First-principles data

H-covered Si(110), reaction GeH4(g) + H* → GeH3* + H2(g) (exchange with a surface group; the molecule's Ge atom gives one of its own H atoms to the leaving group, and takes the surface's) at a surface Si atom, 1.25 nm² cell
functional: HSE06-D3(BJ)//r2SCAN+rVV10
remark: not checked against measurements
adsorption energy of the reactant before it reacts (negative values mean binding): -0.22 eV
E$_{rxn}$ (separated products vs. separated reactants): -0.33 eV
reaction energy ΔE, separated reactants → adsorbed products (before desorption): -0.38 eV
desorption energy of the volatile product: 0.05 eV